GeSb2SeTe3, 2D sheet, biaxial strain ε_∥ = +4% | DFT (r2SCAN) (remark: doubtful) | ionization potential: 4.9 eV
MgHgZnTe3 (#8) | DFT (PBEsol) | volume: 32 Å³/atom
Ti5Se4 (I4/m) | DFT (PBE) | density of states within about 0.2 eV of the Fermi level: 0.752 states/eV per atom
WMoS3Te (P3m1) | DFT (LDA) | theoretical smallest direct gap: 1.154 eV
Cd4Pb2SeS5 (#156) | DFT (PBEsol) (remark: without LO-TO splitting) | highest zone-center phonon: 293 cm-1
Mg2Zn3O5 (#160) | DFT (PBEsol) | hole mass (harmonic mean over directions): 0.744 m_e
MoRuN2 (#36), +2% equibiaxial strain in (001) | DFT (PBE) | volume: 10 Å³/atom
Ni3Au2Cd3 (#47), +1.6% equibiaxial strain in (001) | DFT (PBEsol) (remark: doubtful) | density of states within about 0.2 eV of the Fermi level: 0.425 states/eV per atom